Calculated properties

PET-OMat-S (machine-learned potential) gives the molybdenum iron aluminum germanide Mo3Fe3AlGe in Pm (+2.4% equibiaxial strain in (010), other strain components zero) an energy relative to the unstrained cell of 20.42 meV/atom and a mean in-plane stress, positive in tension of 9.440 GPa.
MACE-MPA-0 (machine-learned potential) gives Hf1 S2 Se2 Zr1 in P-3m1 (remark: doubtful: it includes the strain energy of another functional's geometry) an energy of formation of -1.40 eV per atom.
PBE predicts that an isolated sheet of tin platinum sulfide SnPtS4 has a calculated smallest direct gap of 1.754 eV.
As measured, Pd2Si (P-62m) at ambient pressure has a band gap of 0 eV (a metal, no gap). rev-vdW-DF2 predicts that Pd2Si in P-62m (at 2.5 GPa) has a calculated band gap of 0.00 eV.
PBEsol predicts that the tin lead germanide SnPbGe2 in Pmm2 (biaxial ε_∥ = -2.4%, (100) plane) has a density of states within about 0.2 eV of the Fermi level of 0.176 states/eV per atom and a mean in-plane stress, positive in tension of -1.671 GPa.
PBEsol predicts that HfTiGe2Si2 in F222 (+1.6% biaxial strain in the (010) plane) has a volume of 16.1 Å³ per atom.
PBEsol gives Ge1 Ir4 Si3 in Pm a density of states within about 0.2 eV of the Fermi level of 0.453 states/eV per atom.
PET-OMAD-S (machine-learned potential) gives NbZrCN in P4/mmm an elastic constant C44 of 105.0 GPa, a Poisson's ratio (Hill average) of 0.260, a longitudinal speed of sound in a polycrystal of 7.727 km/s, a transverse speed of sound in a polycrystal of 4.401 km/s and an elastic Debye temperature of 646.3 K.
PBE gives ZrTi3Si4 in Pm (-2.4% biaxial strain in the (100) plane) a volume of 15.1 Å³ per atom.
PBE gives Ce2 O8 P1 Ta1 in Cm a density of 6.890 g/cm³, a mean distance to the nearest neighbour of 1.903 Å, a lattice constant a of 14.37 Å, a lattice constant b of 3.922 Å, a lattice constant c of 5.318 Å and a β of the conventional cell of 93.89 °.
GFN1-xTB (tight binding) gives Cr1 Mo3 S4 Se4 in P3m1 (under uniaxial strain of +1.6% in the [11-20] direction, other dimensions fixed) (remark: doubtful: it relaxed to a cell whose proportions differ from the given one's by over 8%) an energy relative to the unstrained cell of 1.669 meV/atom and a uniaxial stress, positive in tension of 1.842 GPa.
r2SCAN gives LaRh3Si2 in P6/mmm a lowest optical phonon at the zone centre (negative if imaginary) of 62.02 cm⁻¹.
PET-OMat-S (machine-learned potential) gives rocksalt TiN in Fm-3m (under uniaxial strain of +2% in the [001] direction, other dimensions fixed) a lowest optical phonon at the zone centre (negative if imaginary) of 435.4 cm⁻¹.
PET-OMat-S (machine-learned potential) gives the chromium tungsten nitride Cr2W3N5 in P-6m2 an elastic constant C44 of 26.65 GPa and a Poisson's ratio (Hill average) of 0.330.
vdW-DF-C09 gives the copper selenide CuSe in Cmcm (biaxial ε_∥ = -1.6%, (001) plane) a density of states within about 0.4 eV of the Fermi level of 0.358 states/eV per atom, an energy relative to the unstrained cell of 5.598 meV/atom and a mean in-plane stress, positive in tension of -3.266 GPa.
As measured, Ga0.5In0.5As (alloy) has a band gap of 0.8 eV (polycrystal, 100 K, direct, n = 5e16 to 2.5e18 cm-3, photoconductivity). r2SCAN+D3(BJ) gives CuPt-ordered InGaAs2 in R3m (+3% biaxial strain in the (0001) plane) a calculated band gap of 0.24 eV.
LAK gives the indium gallium aluminum oxide InGa2AlO6 in R3 (remark: doubtful: it includes the strain energy of another functional's geometry) an energy of formation of -2.37 eV per atom.
vdW-DF-C09 gives Co1 Cu1 O1 Se1 in R3m (constrained to the PdCoOSe lattice) (remark: doubtful) a mean Fermi velocity of 1.410 10⁵ m/s.
r2SCAN predicts that F1 La1 Mg2 Te3 in P-6m2 (+2.4% equibiaxial strain in (0001), other strain components zero) has a calculated smallest direct gap of 1.826 eV.
revPBE+D3 gives Bi2 S3 Sb2 Se3 in R3m (uniaxially strained by +1% along [1-100]) an energy relative to the unstrained cell of 0.513 meV/atom and a uniaxial stress, positive in tension of 0.612 GPa.
PBEsol predicts that the magnesium zinc oxide Mg6ZnO7 in R-3m (uniaxially strained by +2% along [11-20]) has a hole mass (harmonic mean over directions) of 1.636 m_e, an energy relative to the unstrained cell of 3.217 meV/atom and a uniaxial stress, positive in tension of 5.380 GPa.
HSE06@PBE gives PbZnGeSe4 in I-4 (on the lattice of PbZnSiSe4) a calculated band gap of 1.10 eV.
PBEsol gives HfZrPdPtSi2 in Pmc21 (+1.6% biaxial strain in the (010) plane) a volume of 16.2 Å³ per atom.
HSE06 predicts that LiCuS in P63/mmc has a calculated smallest direct gap of 1.761 eV.